DFT results

PBEsol predicts that the (001) surface of IrCo2 (C2/m) (11.6 Å film) has a N(E) within ~0.2 eV of E_F of 1.369 states/eV per atom, a spin polarization near the Fermi level of -7.86 % and a highest spin moment of any atom of 1.764 μB. r²SCAN predicts that the (110) surface of RuPt2Ni2Al5 (P4mm) (4.2 Å film) has an E_surf of 1.70 J/m2. PBEsol predicts that a (001) slab of HfCrP (Pnma, orthorhombic) (7.5 Å thick film) has a workfunction of 4.08 eV. r2SCAN+D3(BJ) predicts that a (100) slab of TaRuRhGe (I-4m2, tetragonal) (8.0 Å thick film) has a workfunction of 4.59 eV. r²SCAN gives CdPtRh2O6 (Cmmm) a cell length a of 7.156 Å, a unit-cell parameter b of 10.28 Å and a lattice parameter c of 3.105 Å. r²SCAN predicts that ZrTiGe (I4/mmm, tetragonal) has a mean atomic volume of 18.1 A^3/atom. r2SCAN+SOC gives HfTi2MoN4 (P-3m1) a N(E) within ~0.2 eV of E_F of 0.419 states/eV per atom. PBEsol gives a neutral Pt-site vacancy (site 1 of 3) in Pt5Sn (Cmmm, orthorhombic) (36 atoms/cell) a N(E) within ~0.4 eV of E_F of 0.747 states/eV per atom. HSE06 predicts that a (010) slab of Hg3SeTe2 (Imm2, orthorhombic) (20.3 Å thick film) (remark: doubtful: it includes the strain energy of another functional's geometry) has an E_surf of 0.11 J/m2. HSE06 gives a (100) slab of orthorhombic lithium indium sulfide (3.4 Å thick film) an average nearest-neighbor distance of 2.338 Å, a z_max − z_min of the slab's atomic positions of 1.857 Å and a minimum distance between any two atoms of 2.314 Å. HSE06 predicts that a (11-20) slab of Cs3GaF6 (R-3, rhombohedral) (6.7 Å thick film) has an E_surf of 0.20 J/m2. N12-SX predicts that a (11-20) slab of copper indium sulfide (R3m, rhombohedral) (3.9 Å thick film) has an electron affinity χ of 3.42 eV. In experiments on CuInS2 (chalcopyrite, I-42d), the electron affinity is 4.04 eV.